{"formula": "LiH3S2", "sg": "C2/m", "xc": "rev-vdW-DF2", "volume per atom [Å³/atom]": 16.5}
{"formula": "tetragonal B4Si4Ge4AsP3", "sg": "P-4", "xc": "PBEsol", "volume per atom [Å³/atom]": 16.1}
{"formula": "orthorhombic Sn2PbTeO4Br2", "sg": "Amm2", "xc": "PBEsol", "volume per atom [Å³/atom]": 19.2}
{"formula": "tetragonal Ti3Ni2", "sg": "P4/mmm", "xc": "PET-OMat-S (machine-learned potential)", "volume per atom [Å³/atom]": 14.3}
{"formula": "B3N2As", "sg": "I-4m2", "xc": "r2SCAN", "volume per atom [Å³/atom]": 8.2}
{"formula": "cubic Rb2LiHgF6", "sg": "Fm-3m", "xc": "SevenNet-0 (machine-learned potential)", "volume per atom [Å³/atom]": 16.3}
{"formula": "monoclinic NiPdIr4Si4", "sg": "C2/m", "xc": "r2SCAN", "volume per atom [Å³/atom]": 13.9}
{"formula": "tetragonal Au6Cu", "sg": "I4/mmm", "xc": "PBEsol", "remark": "doubtful: the cells may differ in a second way, such as a distortion that only some of them made, so their differences needn't come from the stated change", "volume per atom [Å³/atom]": 16.2}